DFT results

PET-MAD-S 1.6 (machine-learned potential) predicts that the (100) surface of WP2 in C2/m (14.8 Å film) has a surface energy of 1.58 J/m2.

r2SCAN predicts that the (001) face of orthorhombic CdCl2 (cadmium(II) chloride) in Pnnm (film thickness 7.8 Å) has a surface energy of 0.29 J/m2.

MACE-MPA-0 (machine-learned potential) gives the (001) surface of ZrTiO4 in P21 (5.1 Å film) a surface energy of 1.87 J/m2.

PET-OMat-S (machine-learned potential) gives the (100) face of tetragonal Ti4CS in I-4m2 (film thickness 4.5 Å) a surface energy of 1.06 J/m2.